Q: What does B3LYP-D4/C-PCM give for the third transition state in the aqueous cleavage of the Si-As bond of SiH2(OH)-AsH2 (a cluster model of arsenic-doped silicon) by OH⁻ with N(CH3)4⁺ (3 further explicit waters, etchant at 1 mol/L, its parts already together, associative path; at this point: H transfer)?
A: The Si-As distance (bond to the leaving group) is 4.158 Å and the magnitude of the imaginary frequency is 1184 cm-1.